Within DD-PBE0 on HSE06 geometries, the point defect Ir<sub>Al</sub> in AlN (aluminum nitride) (charge +1, spin 1/2, about C1 symmetry, nucleus: Al with 4 N at 1.88 to 1.89 Å, 3.23 Å from the atom with the most spin) (remark: the isotropic part lacks core polarization) is found to have a ²⁷Al isotropic hyperfine coupling constant of 22.4 MHz and a b(²⁷Al) = (A<sub>∥</sub> − A<sub>iso</sub>)/2 of 2.10 MHz.
An O atom (bonded to 3 In; to 4 In without the defect; 1.73 Å from the defect) at an O vacancy (charge 0; the missing O was bonded to 3 In; nearest metals In at 2.1 Å, In at 2.2 Å, In at 2.8 Å, In at 3.6 Å and In at 3.6 Å) in amorphous mixed oxide of indium, gallium and zinc in the atomic proportions 10:1:1 was studied in HSE06 on r2SCAN geometries (remark: such values missed their lab check; a learned potential made the glass; it may ionize in a larger cell; includes a lasting rearrangement of the glass), where its ¹⁷O quadrupolar coupling constant C_Q equals 5.11 MHz.
The point defect Mn<sub>Hf</sub> in zircon-type hafnium orthosilicate (net spin 4 μB at charge -1 and 5 μB at charge -2) was studied in r2SCAN, where its ΔQ (-1/-2) equals 2.68 amu^½ Å and its peak atomic displacement for the -1/-2 charge-state pair equals 0.17 Å.
the reaction CoCp2* → Co(Cp)* + (Cp)* on Co/Si-terminated CoSi(100) precovered with 1.9 (Cp) per nm² (1.56 nm² cell) was studied in harmonic transition-state theory on optB88-vdW//rev-vdW-DF2 (remark: the same calculation in rev-vdW-DF2 missed its lab check on clean surfaces' barriers; a lower path may have been missed; DFT didn't follow the whole path; may be too fast, as any rise to the separated fragments isn't counted), where its log₁₀ of the forward rate constant k<sub>f</sub> (s⁻¹) at 200 °C equals -5.3, its log₁₀ of the forward rate constant k<sub>f</sub> (s⁻¹) at 300 °C equals -2.3, its log₁₀ of the forward rate constant k<sub>f</sub> (s⁻¹) at 400 °C equals -0.1 and its log10 of the reactive sticking coefficient at 300 °C, neglecting site blocking by the layer equals -8.3.
Within ωB97M-V/SMD//B3LYP-D4 with no outer waters, the aqueous conversion of [Pt(C10H12N2O8)]²⁻ (square planar, singlet, ligand bound by 2 amine N and 2 carboxyl O) to [Pt(C10H12N2O8)(H2O)]²⁻ (square planar, singlet, ligand bound by 2 amine N and 1 carboxyl O) (balanced by liquid water; ligand, in any protonation state: ethylenediaminetetraacetate) (remark: not checked against measurements) is found to have a standard Gibbs energy change at 25 °C of 24.1 kJ/mol.
Ge3N4 (P63/m) (β-Si3N4-type structure) was studied in PBEsol, where its lattice constant a equals 8.053 Å and its lattice parameter c equals 3.083 Å.
An O atom (bonded to 2 Ga and 1 Zn; 3.79 Å from the defect) at an O vacancy with one H 2.4 Å away (charge -1; as H on metal; the missing O was bonded to 3 Ga; the metals nearest to the vacant site are Ga at 1.5 Å, Ga at 1.7 Å, Ga at 2.1 Å, Ga at 3.1 Å and Zn at 3.4 Å) in non-crystalline Ga-Zn oxide of metal composition Ga:Zn = 5:1 was studied in r2SCAN (remark: such values missed their lab check; a learned potential made the glass; metals trap two of the electrons), where its ¹⁷O quadrupolar coupling constant C_Q equals 5.90 MHz and its electric field gradient asymmetry parameter equals 0.53.
A Ga atom (with a share of the trapped electrons; neighbours O at 1.88, 1.89 and 1.93 Å; nearest metal Ga at 2.56 Å; 1.48 Å from the defect) at an O vacancy with one H 2.8 Å away (charge -1; as H on metal; the missing O was bonded to 2 Ga and 2 Zn; the metals nearest to the vacant site are Ga at 1.5 Å, Ga at 1.6 Å, Zn at 2.5 Å, Zn at 2.8 Å and Ga at 3.6 Å) in underdense amorphous InGaZnO<sub>4</sub> of density 5.24 g/cm³ was studied in r2SCAN (remark: a learned potential made the glass; metals trap two of the electrons, and in HSE06 such forms are almost never as stable as charge +1), where its excess s-electron population in the atomic sphere over that of the same atom in the absence of the defect equals 0.09.
Within RPBE on r2SCAN geometries, Sn on Si's site in ZrSi2 (Cmcm) (the lowest of the inequivalent sites, rich limits set by the pure elements or spontaneous vacancies, ignoring other compounds) (remark: not checked against measurements) is found to have a heat of solution of bulk tin at the Zr-rich limit of -0.13 eV and a heat of solution of bulk tin at the Si-rich limit of 0.69 eV.
F<sub>i</sub>–C<sub>i</sub> in 4H-silicon carbide (in its lowest form at each charge) was studied in DD-r2SCAN (remark: not checked against measurements), where its (2-/3-) thermodynamic transition level above the valence band edge equals 3.15 eV, its d(E<sub>T</sub> − E<sub>V</sub>)/dp, -2/-3 level equals 15 meV/GPa and its shift per unit pressure of the (-2/-3) trap depth measured from the conduction band edge, E<sub>C</sub> − E<sub>T</sub> equals -12 meV/GPa.
Within rev-vdW-DF2//r2SCAN+rVV10, the reaction Co* + TaCl5(g) → [1 Ta in Co's place, with 3 Cl adsorbed]* + CoCl2(g) at a top Co atom (originally bonded to 5 O) on bare (100) facet of CoO (1.42 nm² cell) (remark: not checked against measurements; a structure isn't fully relaxed; its electronic state is in doubt) is found to have a reaction energy of the conversion of -2.69 eV.
An O atom (bonded to 3 In and 1 Zn; 2.78 Å from the defect) at an O vacancy (charge 0; the missing O was bonded to 1 In and 2 Ga; nearest metals In at 1.4 Å, Ga at 1.8 Å, Ga at 2.3 Å, In at 3.5 Å and In at 3.5 Å) in amorphous In-Ga-Zn oxide (In:Ga:Zn = 3:1:1) was studied in HSE06 on r2SCAN geometries (remark: such values missed their lab check; a learned potential made the glass; it may ionize in a larger cell), where its ¹⁷O quadrupolar coupling constant C_Q equals 3.54 MHz.
Within optB86b-vdW, a 5-layer stack of WSe2 in AbA BcB CaC AbA CaC stacking (sites lettered from the bottom, anions in capitals) (remark: not checked against measurements; sensitive to the choice of valence shells) is found to have an E<sub>b</sub> per interface of 24.84 meV/Å^2.
Within TASK, an O vacancy with added H near the Al<sub>2</sub>SiO<sub>5</sub>/GaN(0001) interface (0.8 Å into the amorphous Al2SiO5 from interface 1, the Ga face, (0001), of GaN against Al2SiO5) (remark: one site in one model; shallow levels aren't counted; the passivant doesn't stay bonded at the defect) is found to have a most stable defect charge state with the Fermi energy at the valence-band maximum of GaN of 3 e and a stable charge state at the CBM of GaN of 1 e.
An F atom (bonded to B; one of 3 alike) of gaseous boron trifluoride (BF3) (isolated molecule) was studied in CCSD(T) with a fixed core hole on r2SCAN+rVV10 geometries, where its F 1s core-level shift (CLS) from the line of F bound to H in gas-phase HF equals 0.58 eV.
Within ωB97M-V//ωB97X-D3(BJ), gaseous Mg(OiPr)2 (name: diisopropoxomagnesium) is found to have a proportion of Mg 3s character in the extra electron's orbital in the optimised anion structure of 62 %, a proportion of O 2s character in the extra electron's orbital in the optimised anion structure of 5 %, a fraction of the excess-electron orbital not spanned by the occupied free-atom shells at the anion equilibrium geometry of 29 % and an RMS radius of the excess-electron orbital in the relaxed anion of 2.4 Å.